Calculated properties

beta-bismuth monoiodide by r2SCAN+rVV10 → modulus of elasticity in shear 7 GPa, Young's modulus of elasticity 18 GPa
lanthanum manganese oxide (La₂Mn₂O₇) [Fd-3m, no. 227] by r2SCAN+U → maximum local moment m_max 2.80 μB, saturation magnetic polarisation Js 0.51 T, FM stabilisation energy against the most favourable competing order 8 meV per magnetic atom
magnesium beryllium sulfide (MgBeS₂) [I-42d, no. 122] by r2SCAN+rVV10 → computed direct band gap 3.57 eV
mercury beryllium telluride (Hg₃Be₄Te₇) [C2, no. 5], carriers: both by HSE06 with spin-orbit coupling where it matters → electron effective mass 0.42 m0
fluorite-type CuAl2 [Fm-3m] by r2SCAN+rVV10 → ΔHf -0.20 eV atom⁻¹; vs experiment: CuAl2 (I4/mcm): formation enthalpy -9.75 kcal/mol (298 K)
K2ZnSnTe4 [I-42m] by r2SCAN+rVV10 → ΔHf -0.77 eV atom⁻¹
mercury phosphide (HgP₂) [Pna2₁, no. 33], temperature: 300, bands: hse06, carriers: holes, doping: 19 by phonons at Γ and the response to a field (r2SCAN+rVV10) → static permittivity entered in the AMSET transport calculation 15.1, effective phonon energy for polar optical scattering 15 meV
RbNaSnSbBr [R3m, no. 160] by HSE06+D3 → computed direct band gap 1.76 eV, density ρ 4.44 g/cm³
Na₃SnBi₂ intermetallic [Pmma, no. 51] by r2SCAN+rVV10 → density ρ 6.21 g/cm³, signed distance to the hull of all other phases (positive above) 34 meV atom⁻¹, cohesive energy (E_coh) 2.32 eV atom⁻¹, density of states at the Fermi level 0.33 per eV per atom
barium mercury silicide (Ba₄HgSi) [I4, no. 79] by DFT (PBEsol) → density ρ 5.34 g/cm³, signed distance to the hull of all other phases (positive above) 94 meV atom⁻¹, density of states at the Fermi level 0.76 per eV per atom
NiGeO3 [P21/c], temperature: 300 by Boltzmann equation in PET-OMat, on a structure that the potential relaxed and DFT didn't → relative coherence contribution to the lattice thermal conductivity at 300 K (BTE, machine-learned potential) 8.15 %, Γ_4ph/Γ_total of heat-carrying modes (300 K, BTE, ML potential) 4.4 %, phonon MFP at 50% of cumulative κL at 300 K from the Boltzmann transport equation with an MLIP 51.4 nm, a-axis lattice thermal conductivity at 300 K (BTE, machine-learned potential) 5.94 W/(m K), phononic thermal conductivity κph parallel to the crystallographic b axis at 300 K from the BTE with a machine learning potential (MLP) 5.22 W/(m K), lattice thermal conductivity κL in the c direction at 300 K from the phonon BTE with a machine learning interatomic potential 7.91 W/(m K)
gallium aluminum oxide (Ga₂Al₄O₉) [P-3c1, no. 165] by r2SCAN meta-GGA → modulus of elasticity in shear 140 GPa, Young's modulus of elasticity 354 GPa
Zr2TiS3Cl3 [P-1] by r2SCAN+rVV10 → magnetic moment per atom 0.00 μB per atom
ZnBeS2 [R3m], temperature: 300 by Boltzmann equation in r2SCAN+rVV10 → r²SCAN+rVV10 κl,avg at T = 300 K 28.3 W/(m K), 300 K lattice thermal conductivity (LTC) in the lowest-κ direction from r2SCAN Boltzmann transport calculations 24.31 W/(m K), ratio of κL in the most conductive direction to that in the least conductive at 300 K (Boltzmann transport, r²SCAN) 1.25, average phonon linewidth-to-frequency ratio at 300 K from the Boltzmann transport equation with r2SCAN 0.73 %, coherence fraction κC/(κP + κC) at 300 K from r2SCAN BTE calculations 0.37 %
magnesium nickel oxide (MgNi₄O₈) [R-3m, no. 166] by r2SCAN+U → magnetic moment per atom 0.00 μB per atom
SrMg₂InGaN₄ [P4₂/m, no. 84] by r2SCAN meta-GGA → magnetic moment per atom 0.00 μB per atom